First-principles data

| Formula | Space group | System | Theory | Remark | Result |
|---|---|---|---|---|---|
| hydroxylated monoclinic HfO2(001) surface (7.6 bridging OH/nm²) | - | surface Hf atom (bonded to 6 O, and to Br of the adsorbate; 1.1 Å below the adsorbate-free surface's top heavy atom) beside reacted HBr (split into Br (on Hf) and H (on O)), θ = 0.95 nm⁻² | r2SCAN on r2SCAN+rVV10 geometries | other products may be lower | net Bader charge of the hafnium atom in the ground state 2.64 e; Bader charge of Hf with the core hole (hole charge included) 2.75 e |
| amorphous Ni60Nb40 with one added Hf atom | - | relaxed from the largest voids, site-averaged | DFT (r2SCAN) | a learned potential made the glass | net Bader charge on Hf in the relaxed resting position 1.36 e; Bader volume of Hf at rest 13.5 Å³; magnetic moment of Hf at rest 0 μ_B; equilibrium distance between Hf and the closest atom 2.52 Å |
| Ni2Si | Pnma | Hf on Ni's site, the lowest of the inequivalent sites | DFT (r2SCAN) | - | net Bader charge of hafnium 1.59 e; magnetic moment on the Hf atom 0 μ_B; V_rel 13.9 Å³; closest Hf-Si contact 2.60 Å; closest Hf-Ni contact 2.60 Å |
| HfSiO4 | I41/amd | vacancy of O next to a vacancy of O, charge -2, atom: Hf with 5 O at 2.12 to 2.51 Å and 2 Si at 2.65 to 2.75 Å, 1.6 Å from the defect | DFT (r2SCAN) | the vacancy's electrons may be shared out unevenly | net Bader charge on Hf in the ground state 2.02 e; Bader charge difference Δq of Hf (defective minus pristine crystal) -0.72 e |
| AlRu | No. 221 | substitutional Hf impurity at the Al site | DFT (r2SCAN) | - | net Bader charge of hafnium 1.61 e; magnetic moment on the Hf atom 0 μ_B; V_rel 7.8 Å³; closest Hf-Ru contact 2.66 Å; closest Hf-Al contact 2.99 Å |
| MoP | P-6m2 | Hf migration by the vacancy mechanism, on Mo's site, paired with a vacancy of Mo | DFT (r2SCAN) | a structure wasn't relaxed in its final electronic state | Bader charge on Hf in the most stable configuration 1.66 e; local magnetic moment on Hf in the most stable configuration 0 μ_B; relaxation volume in the lowest-energy state 4.0 Å³; shortest Hf-P distance in the lowest-energy state 2.52 Å; shortest Hf-Mo distance in the lowest-energy state 3.20 Å |
| beta-Ga2O3 | No. 12 | pair made of a substitutional Hf impurity at the Ga site and a substitutional In impurity at the Ga site, charge +1, on the Ga site with 6 O at 1.94 to 2.07 Å, atom: Hf with 6 O at 2.01 to 2.15 Å, part of the defect | DFT (r2SCAN) | - | net Bader charge on Hf in the ground state 2.65 e |
| bixbyite In2O3 exposing an adsorbate-free (111) plane | - | Hf atom (bonded to 4 Cl, and to O of the surface) of intact adsorbed HfCl4, θ = 0.56 nm⁻² | r2SCAN on r2SCAN+rVV10 geometries | partly dissociated, with a bond stretched by over 18%; at best metastable, as a reacted form is lower | net Bader charge of the hafnium atom in the ground state 2.39 e; Bader charge of Hf with the core hole (hole charge included) 2.41 e; Bader electron gain ΔN of the adsorbate in response to core ionization (overestimates the transferred charge) 0.31 |